{"formula": "AgCu7", "sg": "#225", "xc": "phonons alone in r2SCAN, at 300 K", "electron λ_mfp (300 K, r2SCAN, any SOC correction applied) [nm]": 34.6, "ρ_ph(300 K) from r2SCAN with any SOC correction [micro-ohm cm]": 2.19}
{"formula": "InPd5Se2", "sg": "#139", "xc": "phonons alone in r2SCAN, at 300 K", "electron λ_mfp (300 K, r2SCAN, any SOC correction applied) [nm]": 5.0, "ρ_ph(300 K) from r2SCAN with any SOC correction [micro-ohm cm]": 56.72}
{"formula": "SnIn2Na3", "sg": "#11", "xc": "the Boltzmann equation for a metal (on r2SCAN's electron-phonon coupling, with PBEsol's spin-orbit correction)", "electron λ_mfp (300 K, r2SCAN, any SOC correction applied) [nm]": 7.8, "intrinsic (phonon-limited) resistivity ρ at 300 K [micro-ohm cm]": 45.94, "electrical resistivity of a square nanowire 8 nm wide at 300 K (r2SCAN, with any SOC correction) [micro-ohm cm]": 64.4, "τ_Drude (300 K, r2SCAN, SOC-corrected where applicable) [fs]": 11.5, "resistivity along the most resistive direction divided by that along the least resistive (r²SCAN, any spin-orbit correction included)": 3.08, "phonon-limited resistivity at 300 K along the most conductive direction (r2SCAN, with any spin-orbit correction) [micro-ohm cm]": 34.73}
{"formula": "ε-Ti2N", "xc": "phonons alone in r2SCAN, at 300 K", "electron λ_mfp (300 K, r2SCAN, any SOC correction applied) [nm]": 5.9, "intrinsic (phonon-limited) resistivity ρ at 300 K [micro-ohm cm]": 22.93}
{"formula": "NaCl-type ScAs", "xc": "phonons alone in r2SCAN, at 300 K", "electron λ_mfp (300 K, r2SCAN, any SOC correction applied) [nm]": 29.6, "ρ_ph(300 K) from r2SCAN with any SOC correction [micro-ohm cm]": 18.31}
{"formula": "YGa2", "sg": "P6/mmm", "xc": "phonons alone in r2SCAN, at 300 K", "electron λ_mfp (300 K, r2SCAN, any SOC correction applied) [nm]": 6.1, "ρ_ph(300 K) from r2SCAN with any SOC correction [micro-ohm cm]": 27.73}
{"formula": "V5Al2C3", "sg": "R-3m", "xc": "phonons alone in r2SCAN, at 300 K", "electron λ_mfp (300 K, r2SCAN, any SOC correction applied) [nm]": 7.1, "ρ_ph(300 K) from r2SCAN with any SOC correction [micro-ohm cm]": 23.53}
{"formula": "CaPd2Ga", "sg": "P63/mmc", "xc": "phonons alone in r2SCAN, at 300 K", "electron λ_mfp (300 K, r2SCAN, any SOC correction applied) [nm]": 10.2, "ρ_ph(300 K) from r2SCAN with any SOC correction [micro-ohm cm]": 11.48}
{"formula": "C40 TaSi2", "sg": "#181", "xc": "the Boltzmann equation for a metal (on r2SCAN's electron-phonon coupling, with PBEsol's spin-orbit correction)", "electron λ_mfp (300 K, r2SCAN, any SOC correction applied) [nm]": 8.4, "ρ_ph(300 K) from r2SCAN with any SOC correction [micro-ohm cm]": 30.65, "electrical resistivity of a square nanowire 8 nm wide at 300 K (r2SCAN, with any SOC correction) [micro-ohm cm]": 34.5, "τ_Drude (300 K, r2SCAN, SOC-corrected where applicable) [fs]": 12.1, "ratio of the resistivity along the least conductive direction to that along the most conductive": 1.75, "e-ph-limited resistivity at 300 K, minimised over current direction [micro-ohm cm]": 21.87}
{"formula": "GaPd4La2Ge3", "sg": "#115", "xc": "phonons alone in r2SCAN, at 300 K", "electron λ_mfp (300 K, r2SCAN, any SOC correction applied) [nm]": 3.1, "intrinsic (phonon-limited) resistivity ρ at 300 K [micro-ohm cm]": 52.22}
{"formula": "YZn11Al", "sg": "C2/m", "xc": "phonons alone in r2SCAN, at 300 K", "electron λ_mfp (300 K, r2SCAN, any SOC correction applied) [nm]": 12.1, "intrinsic (phonon-limited) resistivity ρ at 300 K [micro-ohm cm]": 13.71}
{"formula": "Cu4PdEr", "sg": "#216", "xc": "phonons alone in r2SCAN, at 300 K", "electron λ_mfp (300 K, r2SCAN, any SOC correction applied) [nm]": 8.6, "intrinsic (phonon-limited) resistivity ρ at 300 K [micro-ohm cm]": 16.45}